Task: estimate the HSE06+D3 result for (NO2)7Pd(NO)(PF6)8 (space group No. 8).
Answer: calculated VBM–CBM gap 2.90 eV

Q: What does G0W0 with spin-orbit coupling give for ZnIn2Ga4SnN8 (space group P-4)?
A: The calculated VBM–CBM gap is 1.54 eV.

Q: What does r2SCAN+rVV10 give for barium bismuth oxide (Ba2Bi2O5) (space group No. 147)?
A: The calculated VBM–CBM gap is 3.21 eV.

Q: What does HSE give for MgHg2Cd8RhS12 (space group No. 1)?
A: The calculated VBM–CBM gap is 1.70 eV.

Task: estimate the r2SCAN+rVV10 result for Cs3BiO (space group Cm).
Answer: calculated VBM–CBM gap 0.82 eV

Q: What does r²SCAN give for Hf2Ta2C3N (space group No. 123)?
A: The calculated VBM–CBM gap is 0.00 eV.

Q: What does r²SCAN give for the Sc-W-Re compound Sc2WRe3 (space group No. 194)?
A: The calculated VBM–CBM gap is 0.00 eV.

Q: What does HSE give for rubidium metaphosphate (space group No. 63)?
A: The calculated VBM–CBM gap is 6.48 eV.